Calculated properties

[r²SCAN-D4//ωB97X-D3(BJ)] reaction C2H3Cl(g) + e⁻ → CHCl⁺(g) + CH2⁻(g) + e⁻, parent molecule: chloroethylene (remark: not checked against measurements): thermochemical threshold E_th(0 K) = 15.27 eV
[ωB97M-V//ωB97X-D3(BJ)] H⁺ fragment ion production via e⁻ + SnH3(OH) → SnH2(OH) + H⁺ + 2e⁻ in the gas phase (remark: not checked against measurements): thermochemical threshold E_th(0 K) = 16.59 eV
[ωB97M-V//ωB97X-D3(BJ)] electron-induced dipolar dissociation of gaseous HfH2Cl2 into H⁻ and HfHCl2⁺ (remark: not checked against measurements): thermochemical threshold E_th(0 K) = 10.13 eV
[PBE0-D3(BJ)//ωB97X-D3(BJ)] dissociative electron attachment to gas-phase Pt(C2H4)(CO)3 producing Pt(C2H4)(CO)2⁻ and CO (remark: not checked against measurements): thermochemical threshold E_th(0 K) = -0.23 eV
[CCSD(T)//ωB97X-D3(BJ)] dissociative electron attachment to gas-phase Mo(C2H4)(CO) producing Mo(C2H4)⁻ and CO (remark: not checked against measurements; a ground state's spin is unsure): thermochemical threshold E_th(0 K) = 0.50 eV
[B2GP-PLYP-D3(BJ)//ωB97X-D3(BJ)] the gas-phase dissociative electron attachment e⁻ + Zr(NEtMe)4 → Zr(NEtMe)3 + NEtMe⁻ (remark: not checked against measurements): thermochemical threshold E_th(0 K) = 3.37 eV
[PBE0-D3(BJ)//ωB97X-D3(BJ)] gas-phase dissociative electron attachment e⁻ + MoCp2F2 → MoCpF2⁻ + Cp (remark: not checked against measurements): thermochemical threshold E_th(0 K) = 1.19 eV
[CCSD(T)//ωB97X-D3(BJ)] the gas-phase dissociative electron attachment e⁻ + Ir(CO)(NO) → Ir(CO) + NO⁻ (remark: not checked against measurements; some of this molecule's thresholds have a large triples correction): thermochemical threshold E_th(0 K) = 2.60 eV
[r²SCAN-D4//ωB97X-D3(BJ)] gas-phase dissociative electron attachment e⁻ + PMe3 → PMe2 + CH3⁻ (remark: not checked against measurements): thermochemical threshold E_th(0 K) = 2.95 eV
[PBE0-D3(BJ)//ωB97X-D3(BJ)] gas-phase dissociative ionization e⁻ + SnCl3(OEt) → SnCl3 + OEt⁺ (rearranged) + 2 e⁻ (remark: not checked against measurements): thermochemical threshold E_th(0 K) = 9.24 eV
[r²SCAN-D4//ωB97X-D3(BJ)] gas-phase dissociative electron attachment e⁻ + SiCl3(OtBu) → SiCl3⁻ + OtBu (remark: not checked against measurements): thermochemical threshold E_th(0 K) = 2.06 eV
[ωB97M-V//ωB97X-D3(BJ)] gas-phase dissociative electron attachment e⁻ + ZnCl(hfac) → ZnCl + hfac⁻, hfac: hexafluoroacetylacetonato (remark: not checked against measurements): thermochemical threshold E_th(0 K) = 0.24 eV
[r²SCAN-D4//ωB97X-D3(BJ)] gas-phase electron-impact dissociative ionization e + AlHCl2 → AlHCl⁺ + Cl + 2e (remark: not checked against measurements): thermochemical threshold E_th(0 K) = 12.55 eV
[r²SCAN-D4//ωB97X-D3(BJ)] gas-phase electron-impact dissociative ionization e + NH2Cl → NHCl⁺ + H + 2e (remark: not checked against measurements; a ground state's spin is unsure): thermochemical threshold E_th(0 K) = 13.99 eV
[CCSD(T)//ωB97X-D3(BJ)] gas-phase dissociative electron attachment e⁻ + SnMe3(vinyl) → SnMe2(vinyl) + CH3⁻ (remark: not checked against measurements): thermochemical threshold E_th(0 K) = 2.93 eV
[PBE0-D3(BJ)//ωB97X-D3(BJ)] gas-phase dipolar dissociation e⁻ + Ir(CO)4 → Ir(CO)3⁻ + CO⁺ + e⁻ (remark: not checked against measurements): thermochemical threshold E_th(0 K) = 12.96 eV